Calculated properties

According to LDA, a perovskite CaTiO₃ supercell of 8 formula units with 1 Ti replaced by Y and another 1 by Ta (lowest-energy config. found, stress = 0, SG P1, pseudocubic a ≤ b ≤ c) (remark: not checked against measurements; includes local shifts around the defects) has an avg. Ti polar shift ∥ a of 0.031 Å, an average polar displacement of Ti along b of 0.010 Å and an average polar displacement of Ti along c of 0.009 Å.